DFT results

Within RPBE//r2SCAN+rVV10, the reaction GaI* + 2 F* → GaF2I(g) at the added Ga atom (originally bonded to 6 F) on GaF3(01-12) with one added GaF3 unit (2.01 nm² cell) (remark: not checked against measurements) is found to have a desorption energy (E_des) of the etch product of 0.84 eV.
Within r2SCAN+rVV10, Ag_4/β-Si3N4(10-10), NH2 density 4.5 nm⁻², NH density 4.5 nm⁻² (lowest-energy isomer identified, without surface reaction) (remark: this method missed its lab check; may include a change of the surface itself) is found to have a reaction energy for cluster(N) → cluster(N−1) + isolated adatom, all adsorbed of 1.76 eV.
One impact of a neutral 25 eV Ar atom on GaN(0001) carrying 3 Cl per 4 outermost Ga (normal incidence (θ = 0°), target point 0.1 Å from the highest Ga atom, passing 1.78 Å from Cl 1.8 Å above the top and 1.85 Å from Cl 1.8 Å above the top, slab held at 0 K, at F_max on the projectile) was studied in PBEsol on r2SCAN geometries (remark: not checked against measurements; one trajectory, not a mean), where its potential energy relative to the slab at rest and the projectile at infinity equals 10.12 eV.
Zn/W2N(001) (single adatom, clean surface, tetragonal β-Mo2N structure type) was studied in rev-vdW-DF2 (remark: the surface is metastable, as it has a lower form), where its shortest distance to an W atom at the most stable adsorption site equals 2.70 Å, its h_ad at the global-minimum site (zero at the clean surface's outermost atom) equals 1.42 Å, its Bader charge in the most favourable adsorption site equals -0.12 e and its absolute Hirshfeld spin moment of the adatom at its most stable site equals 0.00 μ_B.
the gas-phase ligand exchange Ti(N(CH3)2)3Cp + AlH3 → TiH(N(CH3)2)3 + AlH2Cp was studied in transition-state theory with Eckart tunneling on ωB97M-V//ωB97X-D3(BJ) (remark: not checked against measurements), where its log₁₀ reaction probability per collision (100 °C, high-pressure limit) equals -7.2, its log₁₀ reaction probability per collision (200 °C, high-pressure limit) equals -6.8, its log₁₀ reaction probability per collision (300 °C, high-pressure limit) equals -6.5 and its log₁₀ reaction probability per collision (400 °C, high-pressure limit) equals -6.2.
The Co interstitial in Si2N2O (space group #36) (ground-state configuration along the migration path) was studied in GGA-PBEsol (remark: a rival form or path lies close; the supercell may bias an open shell's anisotropy; not checked against measurements), where its lowest eigenvalue of the elastic dipole tensor in charge state 0 (positive for lattice expansion) equals -4.4 eV, its intermediate principal elastic dipole component, charge 0 (sign convention: positive = expansive) equals -2.9 eV and its highest principal component of the elastic dipole tensor, P_max (charge state 0, positive for expansion of the host) equals -2.1 eV.
the reaction Ru(CH2CHCH2)2(cod)* → Ru(CH2CHCH2)(CH2CCH2)(cod)* + H* on Ru(0001) precovered with 1.9 CH2CHCH2 per nm² (1.59 nm² cell, cod: 1,5-cyclooctadiene) was studied in rev-vdW-DF2 (remark: this method missed its lab check on clean surfaces' barriers; it binds differently on the clean surface), where its TS energy shift, covered minus clean surface, gas-referenced equals 0.58 eV.
Cl* on Si-terminated CoSi2(111) with CH3* preadsorbed at a coverage of 5.4 nm⁻² (cell cross-section 1.12 nm^2) was studied in r2SCAN+rVV10//rev-vdW-DF2 (remark: the same calculation in rev-vdW-DF2 missed its lab check on clean surfaces; the surface itself rearranges; the layer rearranges into a lower form than its reference), where its adsorption energy ΔE_ads (exothermic negative) equals -3.79 eV and its adsorption energy difference from the bare surface (positive if weaker) equals -0.42 eV.
Within HSE06 on r2SCAN geometries, a hydroxyl's H at interstitial H (charge +1) in amorphous ternary oxide containing indium and zinc in a mole ratio of 1 to 2 (remark: such values missed their lab check, which had only other elements; a learned potential made the glass; some sites aren't minima in HSE06; some sites include a lasting rearrangement of the glass) is found to have an avg. absolute ²H QCC (C_Q, 9 sites, attached O bonded to 1 In + 2 Zn) of 0.258 MHz and an average absolute quadrupolar coupling constant C_Q of H-2, 6 sites with its O bonded to 3 Zn of 0.183 MHz.
Within r2SCAN+rVV10, Sr-doped antipolar orthorhombic Pbca Hf0.5Zr0.5O2 with 3.12% Sr on the cation sites and 1.56% charge-compensating O vacancies on the O sites (coherent with the (001) plane of the polar phase at +1% biaxial strain, in its own most stable orientation, one SQS supercell (Zr16Hf15SrO63)) is found to have a V per cation of 33.80 Å³ and a mean in-plane stress (tensile positive) of 2.4 GPa.
Vacancy-mediated Mo diffusion in TiSi2 (space group #63) (substituting for Ti, with an Ti vacancy partner, cell setting a < c < b) was studied in r²SCAN (remark: this method missed its lab check), where its extrinsic diffusion activation energy (fixed vacancy concentration) equals 5.12 eV.
a freestanding Hf0.5Zr0.5O2 membrane with (001) faces and 6 cation layers, derived from the monoclinic P21/c polymorph (Hf and Zr in alternate planes, 2×1 cell, bare, doped with 1 Ce for Hf per 53 Å² cell, dopants in the middle layers) was studied in r2SCAN+rVV10 (remark: not checked against measurements), where its average effective coordination number of Ce equals 6.4, its mean Ce–ligand bond length equals 2.268 Å, its avg. Ce partial charge (Bader) equals 2.38 e and its mean per-bond change in bond vector at large distances from the dopants equals 0.07 Å.